Computed values

amorphous multicomponent oxide with In, Ga and Zn cations in a mole ratio of 1:2:1, In atom (bonded to 5 O; 3.84 Å from the defect) at an O vacancy holding two H (charge +2; as one H on metal and a hydroxyl; the missing O was bonded to 1 In, 2 Ga and 1 Zn; nearest metals Ga at 1.7 Å, Ga at 2.2 Å, In at 2.4 Å, Zn at 2.5 Å and Zn at 3.6 Å) by HSE06 on r²SCAN geometries (remark: such values missed their lab check, which had only other elements; a learned potential made the glass) -> C_Q(¹¹⁵In) 254 MHz
amorphous multicomponent oxide with In, Ga and Zn cations in a mole ratio of 2:3:1, In atom (bonded to 5 O; 3.70 Å from the defect) at interstitial H (charge +1; as a hydroxyl; nearest metals Ga at 2.4 Å, Ga at 2.5 Å, Ga at 2.8 Å, Ga at 2.8 Å and In at 3.2 Å) by HSE06 on r²SCAN geometries (remark: such values missed their lab check, which had only other elements; a learned potential made the glass) -> C_Q(¹¹⁵In) -110 MHz
amorphous In-Ga-Zn oxide (In:Ga:Zn = 4:1:1), In atom (bonded to 5 O at 2.08 to 2.17 Å) (the lower in coupling of 2 such), defect-free, quenched sample 2 by HSE06 on r²SCAN geometries (remark: such values missed their lab check, which had only other elements; a learned potential made the glass; the sign means little, as η is near 1) -> C_Q(¹¹⁵In) 105 MHz
amorphous oxide of In and Zn in the atomic ratio 1:2, In atom (bonded to 5 O; 3.96 Å from the defect) at an O vacancy (charge +2; the missing O was bonded to 1 In and 3 Zn; nearest metals In at 2.3 Å, Zn at 2.4 Å, Zn at 2.5 Å, Zn at 2.7 Å and Zn at 3.3 Å) by DFT-r2SCAN (remark: such values missed their lab check, which had only other elements; a learned potential made the glass) -> C_Q(¹¹⁵In) 207 MHz, asymmetry parameter η of the electric field gradient tensor 0.79
amorphous In2O3, In atom (bonded to 5 O; 3.86 Å from the defect) at an O vacancy holding one H (charge -1; as H on metal; the missing O was bonded to 3 In; nearest metals In at 2.1 Å, In at 2.4 Å, In at 2.5 Å, In at 3.2 Å and In at 3.6 Å) by DFT-r2SCAN (remark: such values missed their lab check, which had only other elements; a learned potential made the glass; it may ionize in a larger cell; metals trap two of the electrons, and in HSE06 such forms are almost never as stable as charge +1; includes a lasting rearrangement of the glass; the sign means little, as η is near 1) -> C_Q(¹¹⁵In) -133 MHz, asymmetry parameter η of the electric field gradient tensor 0.96
amorphous oxide of In and Ga in the atomic ratio 3:1, In atom (bonded to 6 O at 2.13 to 2.26 Å), defect-free, quenched sample 2 by r²SCAN with semicore states (remark: such values missed their lab check, which had only other elements; a learned potential made the glass) -> C_Q(¹¹⁵In) -188 MHz
amorphous In-Ga-Zn oxide (In:Ga:Zn = 2:1:1), In atom (bonded to 6 O; 3.91 Å from the defect) at interstitial H (charge -1; as H on metal; nearest metals In at 1.8 Å, In at 1.9 Å, Ga at 2.8 Å, In at 3.4 Å and Ga at 3.5 Å) by DFT-r2SCAN (remark: such values missed their lab check, which had only other elements; a learned potential made the glass; usually not the lowest form at this charge) -> C_Q(¹¹⁵In) 124 MHz, asymmetry parameter η of the electric field gradient tensor 0.65
amorphous InGaZnO4 of low density (5.53 g/cm³), In atom (bonded to 6 O; 3.86 Å from the defect) at interstitial H (charge +1; as a hydroxyl; nearest metals Ga at 2.4 Å, Ga at 2.5 Å, In at 2.7 Å, Ga at 2.8 Å and In at 3.5 Å) by LAK on r²SCAN geometries (remark: such values missed their lab check, which had only other elements; a learned potential made the glass) -> C_Q(¹¹⁵In) 155 MHz
amorphous multicomponent oxide with In, Ga and Zn cations in a mole ratio of 2:2:1, In atom (bonded to 6 O; 2.70 Å from the defect) at interstitial H (charge +1; as a hydroxyl; nearest metals Zn at 2.4 Å, Zn at 2.6 Å, In at 2.7 Å, In at 2.7 Å and In at 2.8 Å) by LAK on r²SCAN geometries (remark: such values missed their lab check, which had only other elements; a learned potential made the glass) -> C_Q(¹¹⁵In) -149 MHz
amorphous multicomponent oxide with In, Ga and Zn cations in a mole ratio of 3:2:1, In atom (bonded to 6 O; 2.69 Å from the defect) at interstitial H (charge -1; as a hydroxyl; nearest metals Zn at 2.3 Å, Ga at 2.5 Å, In at 2.7 Å, In at 2.7 Å and In at 2.7 Å) by HSE06 on r²SCAN geometries (remark: such values missed their lab check, which had only other elements; a learned potential made the glass; it may ionize in a larger cell; metals trap two of the electrons, and in HSE06 such forms are almost never as stable as charge +1; includes a lasting rearrangement of the glass) -> C_Q(¹¹⁵In) 167 MHz
amorphous multicomponent oxide with In, Ga and Zn cations in a mole ratio of 3:1:2, In atom (bonded to 6 O; 3.69 Å from the defect) at interstitial H (charge -1; as H on metal; nearest metals In at 1.8 Å, Zn at 1.8 Å, In at 2.8 Å, Zn at 2.8 Å and Zn at 3.0 Å) by HSE06 on r²SCAN geometries (remark: such values missed their lab check, which had only other elements; a learned potential made the glass; usually not the lowest form at this charge; includes a lasting rearrangement of the glass) -> C_Q(¹¹⁵In) -69 MHz
amorphous multicomponent oxide with In, Ga and Zn cations in a mole ratio of 5:1:6, In atom (bonded to 6 O; 2.71 Å from the defect) at an O vacancy holding one H (charge +1; as H on metal; the missing O was bonded to 2 In and 2 Zn; nearest metals Zn at 2.2 Å, In at 2.2 Å, Zn at 2.6 Å, Zn at 2.6 Å and In at 2.7 Å) by LAK on r²SCAN geometries (remark: such values missed their lab check, which had only other elements; a learned potential made the glass; the sign means little, as η is near 1) -> C_Q(¹¹⁵In) 274 MHz
amorphous oxide of In and Zn in the atomic ratio 1:3, In atom (bonded to 5 O and 1 H; to 5 O without the defect; 1.87 Å from the defect) at interstitial H (charge -1; as H on metal; nearest metals Zn at 1.7 Å, In at 1.9 Å, Zn at 2.6 Å, Zn at 2.8 Å and Zn at 3.2 Å) by HSE06 on r²SCAN geometries (remark: such values missed their lab check, which had only other elements; a learned potential made the glass; usually not the lowest form at this charge) -> C_Q(¹¹⁵In) 214 MHz
amorphous oxide of In and Ga in the atomic ratio 1:1, In atom (bonded to 5 O at 2.07 to 2.31 Å), defect-free, quenched sample 3 by HSE06 on r²SCAN geometries (remark: such values missed their lab check, which had only other elements; a learned potential made the glass; the sign means little, as η is near 1) -> C_Q(¹¹⁵In) 335 MHz
amorphous oxide of In and Zn in the atomic ratio 5:1, In atom (bonded to 6 O; 3.80 Å from the defect) at an O vacancy (charge +2; the missing O was bonded to 1 In and 2 Zn; nearest metals In at 2.4 Å, Zn at 2.4 Å, Zn at 2.7 Å, In at 3.6 Å and In at 3.7 Å) by HSE06 on r²SCAN geometries (remark: such values missed their lab check, which had only other elements; a learned potential made the glass) -> C_Q(¹¹⁵In) -323 MHz
amorphous In-Ga-Zn oxide (In:Ga:Zn = 3:1:1), In atom (bonded to 5 O; 3.63 Å from the defect) at an O vacancy holding two H (charge +2; as one H on metal and a hydroxyl; the missing O was bonded to 2 In and 2 Zn; nearest metals In at 2.0 Å, Zn at 2.2 Å, In at 2.4 Å, Zn at 2.7 Å and Zn at 3.1 Å) by HSE06 on r²SCAN geometries (remark: such values missed their lab check, which had only other elements; a learned potential made the glass) -> C_Q(¹¹⁵In) -170 MHz
amorphous In-Ga-Zn oxide (In:Ga:Zn = 4:2:3), In atom (neighbours O at 2.11, 2.13, 2.20, 2.33 and 2.34 Å; H at 1.81 Å; nearest metal Ga at 2.97 Å; 1.81 Å from the defect) at an O vacancy holding two H (charge 0; as two H on metals; the missing O was bonded to 3 In and 1 Zn; nearest metals Zn at 2.1 Å, In at 2.2 Å, In at 2.3 Å, In at 2.5 Å and Zn at 3.1 Å) by DFT-r2SCAN (remark: such values missed their lab check, which had only other elements; a learned potential made the glass) -> C_Q(¹¹⁵In) -284 MHz, asymmetry parameter η of the electric field gradient tensor 0.87
amorphous multicomponent oxide with In, Ga and Zn cations in a mole ratio of 1:3:2, In atom (bonded to 4 O and 1 H; to 5 O without the defect; 1.99 Å from the defect) at an O vacancy holding one H (charge +1; as H on metal; the missing O was bonded to 2 In, 1 Ga and 1 Zn; nearest metals In at 2.1 Å, In at 2.2 Å, Ga at 2.2 Å, Zn at 2.6 Å and Zn at 3.6 Å) by LAK on r²SCAN geometries (remark: such values missed their lab check, which had only other elements; a learned potential made the glass) -> C_Q(¹¹⁵In) -129 MHz
amorphous multicomponent oxide with In, Ga and Zn cations in a mole ratio of 5:1:3, In atom (bonded to 5 O at 2.04 to 2.40 Å), defect-free, quenched sample 4 by r²SCAN with semicore states (remark: such values missed their lab check, which had only other elements; a learned potential made the glass) -> C_Q(¹¹⁵In) -314 MHz
amorphous multicomponent oxide with In, Ga and Zn cations in a mole ratio of 10:1:1, In atom (bonded to 6 O; to 7 O without the defect; 2.63 Å from the defect) at an O vacancy holding one H (charge +1; as H on metal; the missing O was bonded to 4 In; nearest metals In at 2.0 Å, In at 2.3 Å, In at 2.6 Å, In at 2.7 Å and Ga at 3.4 Å) by HSE06 on r²SCAN geometries (remark: such values missed their lab check, which had only other elements; a learned potential made the glass) -> C_Q(¹¹⁵In) -162 MHz
amorphous oxide of In and Ga in the atomic ratio 1:2, In atom (bonded to 5 O; 3.88 Å from the defect) at an O vacancy holding one H (charge +1; as H on metal; the missing O was bonded to 4 Ga; nearest metals Ga at 1.8 Å, Ga at 2.0 Å, Ga at 2.2 Å, Ga at 2.2 Å and Ga at 3.3 Å) by HSE06 on r²SCAN geometries (remark: such values missed their lab check, which had only other elements; a learned potential made the glass) -> C_Q(¹¹⁵In) -257 MHz
amorphous multicomponent oxide with In, Ga and Zn cations in a mole ratio of 2:1:2, In atom (bonded to 5 O at 2.05 to 2.17 Å), defect-free, quenched sample 3 by HSE06 on r²SCAN geometries (remark: such values missed their lab check, which had only other elements; a learned potential made the glass; the sign means little, as η is near 1) -> C_Q(¹¹⁵In) -131 MHz
amorphous oxide of In and Zn in the atomic ratio 2:1, In atom (bonded to 5 O at 2.07 to 2.20 Å), defect-free, quenched sample 1 by LAK on r²SCAN geometries (remark: such values missed their lab check, which had only other elements; a learned potential made the glass) -> C_Q(¹¹⁵In) 139 MHz